Simulation summary

[DLPNO-CCSD(T)/CBS//B3LYP-D4 plus ωB97M-V/SMD solvation] Si–N bond-breaking reaction between HF and SiF2-NH in the Si3N4 model ring SiF2NH(SiH2NH) under aqueous conditions, second alternative to the lowest reaction path found, via an associative mechanism, 3 extra explicit waters, c(etchant) = 1 mol/L (remark: this method missed its lab check; ωB97M-V's Si-N barriers are far below those from measured etch rates): effective activation Gibbs energy at 25 °C (maximum rise above the lowest preceding minimum, reactants included) = 77.1 kJ mol⁻¹
[HSE06 on r²SCAN geometries] InGaZnO4 quenched into the amorphous state at 270 K ps⁻¹, H atom (neighbours Zn at 1.72 Å (which has 3 O), Zn at 1.73 Å (3 O); nearest O at 2.54 and 2.77 Å) at an O vacancy holding one H (charge 0; as H on metal; the missing O was bonded to 1 In, 1 Ga and 2 Zn; nearest metals Ga at 1.8 Å, Zn at 1.9 Å, Zn at 2.2 Å, In at 2.4 Å and Zn at 3.4 Å) (remark: a learned potential made the glass; it may ionize in a larger cell; this form is never the stable one in HSE06): s-channel spin population in the atom's projector augmented-wave sphere = 0.025 electrons
[LAK on r²SCAN geometries] amorphous In-Ga-Zn oxide (In:Ga:Zn = 2:1:2), O atom (bonded to 2 In and 1 Zn; 2.03 Å from the defect) at interstitial H (charge -1; as a hydroxyl; nearest metals Zn at 2.4 Å, In at 2.5 Å, Zn at 2.7 Å, In at 2.9 Å and In at 3.0 Å) (remark: such values missed their lab check; a learned potential made the glass; it may ionize in a larger cell; metals trap two of the electrons, and in HSE06 such forms are almost never as stable as charge +1): C_Q(¹⁷O) = 4.89 MHz
[rev-vdW-DF2] θ-CuAl2(101) (Al/Cu termination) with a P(CH3)3 adlayer, slab area 1.41 × 10⁻¹⁴ cm² per cell (remark: not checked against measurements; the surface itself rearranges; at best metastable in rev-vdW-DF2; a forced packing, past saturation): coverage-averaged adsorption energy at 4.3/nm², per adsorbate, negative when stable = -0.31 eV
[harmonic transition-state theory on rev-vdW-DF2] the reaction HCOOH* → CHOH* + O* on Rh(211) precovered with 2.8 CH2CHCH2 per nm², 1.07 nm² cell (remark: this method missed its lab check on clean surfaces' barriers; the layer rearranges into a higher form than its reference, and a lower one may exist; the barrier may be too high, as the path starts above the reactants' lowest state): log10(k_rev/s⁻¹) at 300 °C, per site at unit coverages = 4.8
[r²SCAN on r²SCAN+rVV10 geometries] substrate-free alpha-Al2O3 film (R-3c corundum) with (10-10) orientation and 12 layers of cations, indexed with a = 4.8 Å, b = 4.8 Å, c = 13.0 Å, 2 × (3 O → 2 N) per face per 62 Å² cell (remark: not checked against measurements): E_surf (mean of both faces, relative to the crystal and free NH3 and H2O at 0 K) = 5.6 J m⁻², energy with respect to corundum-structured α (R-3c) bulk and isolated gas-phase NH3 and H2O at 0 K = 898.5 meV per cation, oxygen-to-nitrogen exchange reaction energy of the bare film with NH3, evolving H2O, per 3 O replaced by 2 N (negative when favoured) = 6.170 eV, absolute difference in E_vac between the top and bottom surfaces = 0.00 eV
[DFT (r2SCAN)] rutile stannic oxide, point defect C_{O}, charge -1, C2v symmetry, atom: the defect's C, with 3 Sn as neighbours: on-site IFC along the stiffest principal axis (rest of the lattice fixed) = 33.9 eV/Å², intermediate principal value of the onsite force-constant tensor Φ_ii (all other atoms clamped) = 21.3 eV/Å², self-force constant along the softest principal axis with the rest of the lattice frozen = 4.62 eV/Å²
[ωB97M-V//PBE0-D3(BJ)] gas-phase reaction TiCpI3 → TiCpI2 + I (remark: unsure, as CCSD(T) disagrees): reaction Gibbs energy, Δ_rG, at T = 500 K and p = 1 bar = 101 kJ mol⁻¹, reaction Gibbs energy, Δ_rG, at T = 700 K and p = 1 bar = 72 kJ mol⁻¹
[harmonic transition-state theory on RPBE//rev-vdW-DF2] the reaction SiFI2* → SiI2* + F* on Co/Si-terminated CoSi2(110): log10 k_fwd (s⁻¹) at 200 °C = 4.9, log10 k_fwd (s⁻¹) at 300 °C = 6.2, log10 k_fwd (s⁻¹) at 400 °C = 7.1
[LAK on r²SCAN geometries] In-Ga-Zn oxide (amorphous, 5:1:6 metal atomic ratio), O atom (neighbours Zn at 1.88 Å (which has 3 O), In at 2.04 Å (3 O), In at 2.15 Å (6 O); 2.84 Å from the defect) at an O vacancy holding one H (charge 0; as H on metal; the missing O was bonded to 1 In, 1 Ga and 1 Zn; nearest metals Ga at 2.0 Å, In at 2.1 Å, Zn at 2.5 Å, Zn at 3.3 Å and Zn at 3.7 Å) (remark: a learned potential made the glass; it may ionize in a larger cell; this form is never the stable one in HSE06): s-channel spin population in the atom's projector augmented-wave sphere = 0.003 electrons, p contribution to the atom's net spin in its projector augmented-wave (PAW) sphere = 0.055 electrons
[rev-vdW-DF2] atomic H adsorbed on Ru(10-15) precovered with 1.2 cymene per nm², 1.69 nm² cell, cymene: p-cymene (remark: this method missed its lab check on clean surfaces; the clean surface's cell may differ in width): adsorption energy penalty vs. the clean surface (positive = weaker binding) = -0.29 eV
[PBEsol on r²SCAN geometries] lithium interstitial in amorphous Ti35Al15N50, relaxation started from the biggest holes in the network, averaged over sites (remark: not checked against measurements; a learned potential made the glass): formation energy in the Li-rich limit (bulk Li reference) = -0.78 eV
[r²SCAN-D4/SMD//B3LYP-D4] aqueous reaction in which HO2⁻, keeping its O-O bond, cleaves the Ti-N bond of TiF3-NHTi(OH)3, modelling the oxidized surface of a nitride of Ti, extra explicit waters: 3, etchant: 1 M, path: new group binds to the metal first (remark: this method missed its lab check; includes the metal's uptake of water; the metal may hold too few waters; forms with a further bridge, which can be much lower, were left out): Gibbs free energy of the reactant complex relative to the separated reactants at 25 °C = -135.5 kJ mol⁻¹, Gibbs free energy of the first transition state (Ti-O bond formation) relative to the separated reactants at 25 °C = -106.6 kJ mol⁻¹, Gibbs free energy of the first intermediate (bond intact, new non-water ligand on the metal) relative to the separated reactants at 25 °C = -124.2 kJ mol⁻¹, G_rel of the 2nd TS (H transfer, 25 °C, reference: reactants at infinite separation) = -124.4 kJ mol⁻¹, G_rel of intermediate 2 after coordination of a new non-water ligand to the metal and before bond cleavage (25 °C, reference: separated reactants) = -141.5 kJ mol⁻¹, G_rel of the 3rd TS (2 H transfers, T = 25 °C, separated reactants as reference) = -154.8 kJ mol⁻¹
[r²SCAN on HSE06 geometries] wurtzite aluminum nitride, point defect W_{Al}, charge -1, spin 2, about Cs symmetry, nucleus: N with 3 Al at 1.83 to 1.86 Å and 1 W at 2.16 Å, 2.16 Å from the atom with the most spin, mean of 2 alike (remark: sensitive to the k-mesh; in a test radical the isotropic part was over 25% off the all-electron value): a_iso(¹⁴N) = 5.49 MHz, dipolar hyperfine coupling T of ¹⁴N (A∥ = A_iso + 2T) = -0.45 MHz
[HSE06 ΔSCF on r²SCAN+rVV10 geometries] α-cristobalite SiO2(101) slab with single (Q3) silanols at a coverage of 4.9 nm⁻², S atom (in C2H7NSSb; bonded to H and Sb) of the adsorbed product of the step O-Sb(NMe2)2* + H2S → O-Sb(NMe2)(SH)* + HNMe2 (earlier: Sb(NMe2)3 binds at O-H and loses NMe2 as HNMe2), at a coverage of 0.61/nm² (remark: not checked against measurements; the product may have lower forms; less sure, as electrons probably drifted into a level that the hole pulls down): S 2p3/2 BE shift from S with 2 bonded H neighbors in H2S vapor = -1.70 eV
[PBE0-D3(BJ) on a saddle from the learned potential OrbMol-v2] ligand-exchange pathway from RuH2Cl2 + SiH4 to RuH3Cl + SiH3Cl in the gas phase (remark: not checked against measurements; DFT didn't confirm this saddle): zero-point-exclusive TS energy relative to the reactants at infinite separation (S = 0 path, elementary step 1 of 2) = 32.6 kJ mol⁻¹, transition-state electronic energy relative to the separated reactants, triplet path = 92.1 kJ mol⁻¹
[DFT (r2SCAN)] In-Ga-Zn oxide (amorphous, 1:4:1 metal atomic ratio), O atom (bonded to 3 Ga; 3.52 Å from the defect) at an O vacancy holding one H (charge -1; as H on metal; the missing O was bonded to 2 Ga and 1 Zn; nearest metals Ga at 1.3 Å, Ga at 1.7 Å, Zn at 2.1 Å, Ga at 3.0 Å and Ga at 3.5 Å) (remark: such values missed their lab check; a learned potential made the glass; metals trap two of the electrons, and in HSE06 such forms are almost never as stable as charge +1): C_Q(¹⁷O) = 6.20 MHz, quadrupole asymmetry parameter η = 0.34
[HSE06 on r²SCAN+rVV10 geometries] vacancy-compensated Gd-doped Pca2₁ Hf0.5Zr0.5O2, Gd on 12.5% of cation sites and vacancies on 3.12% of O sites, coherent with the (001) plane of the polar phase at 0% biaxial strain, in its own most stable orientation, one SQS supercell (Hf14Zr14Gd4O62) (remark: not checked against measurements; 4f levels left out): theoretical band gap (counting any defect levels) = 5.3 eV
[RPBE on r²SCAN geometries] V2AlC in P63/mmc, Sc migration by the vacancy mechanism, on Al's site, paired with a vacancy of Al (remark: not checked against measurements): solute–vacancy binding energy (positive = attractive) = 0.00 eV
[r²SCAN+rVV10] H-passivated Ge(111) surface with one H bonded to each top-layer Ge, gain peak (mostly the antisymmetric C-H stretch of CH3 bonded to N) in the infrared difference spectrum (after less before, reacting groups only, field normal to the surface, 20 cm-1 line width) of the step Ge-H* + Hf(NMe2)4 → Ge-Hf(NMe2)3* + HNMe2, computational cell 1.2 nm² in area (remark: not checked against measurements; the product may have lower forms): IR intensity gained per cell (single-line equivalent at equal height) = 110 km/mol
[DD-RSH-CAM] silicon carbodiimide nitride in Aea2, point defect La_{C}: closest lanthanum–nitrogen distance, charge state +3 = 2.31 Å, off-center distance of the La dopant, charge state +3 = 2.11 Å, closest lanthanum–nitrogen distance, charge state +1 = 2.24 Å, off-center distance of the La dopant, charge state +1 = 1.95 Å, closest lanthanum–nitrogen distance, charge state 0 = 2.02 Å, off-center distance of the La dopant, charge state 0 = 1.78 Å
[TASK on r²SCAN+rVV10 geometries] wurtzite Al0.67Sc0.33N(0001) capacitor with short-circuited W(110) electrodes, 8 cation planes thick, ordered alloy with zigzag chains of the rarer cation, bcc W strained to fit the film, abrupt single-domain model, with 1 N added for each outermost cation at its top interface, polarized away from the top interface (remark: not checked against measurements; an electrode reconstructed): E_⊥ in the film (normal to the film plane, negative if opposing P) = -7.2 MV/cm
[optB86b-vdW on r²SCAN geometries] Ni2Al3 in P-3m1, osmium diffusion via vacancies, occupying the Al lattice site, associated with a missing Al atom (remark: the same calculation in r2SCAN missed its lab check): E_a for diffusion at constant c_v = 1.10 eV
[r²SCAN with HSE06 band edges + a polaron self-interaction correction] hafnium orthosilicate in I4_1/amd, point defect Sc_{Hf} (remark: less sure for a partly filled d or f shell; the host's gap may be too narrow; this method missed its lab check): trap level E_t − E_v (0/1−) = 0.93 eV, trap depth E_c − E_t (0/1−) = 6.32 eV